crystal & space group & system & theory & remark & E$_{surf}$ [J/m2] \\
\hline
Heusler ScCu$_2$Al & - & (110) surface plane, 6.5 Å film & MACE-MPA-0 (machine-learned potential) & - & 1.40 \\
plutonium(III) oxyfluoride & #129 & (100) surface plane, 9.8 Å film & HSE06 & doubtful: it includes the strain energy of another functional's geometry & 0.59 \\
Sc$_6$IrCo$_5$ & #65 & (010) surface plane, 6.6 Å film & SevenNet-0 (machine-learned potential) & - & 1.68 \\
Ba$_2$Sr$_8$Mg & #12 & (110) surface plane, 6.1 Å film & PET-MAD-S 1.6 (machine-learned potential) & - & 0.42 \\
YScCu & #107 & (110) surface plane, 11.7 Å film & HSE06 & doubtful: it includes the strain energy of another functional's geometry & 1.11 \\
Ge$_5$SSe$_3$Te & #160 & (11$\bar{2}$0) surface plane, 7.9 Å film & LDA & doubtful: it includes the strain energy of another functional's geometry & 0.44 \\
BaSrAu$_4$ & #191 & (11$\bar{2}$0) surface plane, 9.5 Å film & PBEsol & - & 0.79 \\
barium zinc oxysulfide & #156 & (11$\bar{2}$0) surface plane, 4.0 Å film & PET-OMAD-S+D3(BJ) (machine-learned potential) & - & 0.72 \\